{"formula": "MgHgSiGeP4", "sg": "I-4", "xc": "LDA", "remark": "doubtful: it includes the strain energy of another functional's geometry", "mixing energy relative to MgHgSi2P4 and MgHgGe2P4 in the I-4 structure [meV atom⁻¹]": -0.219}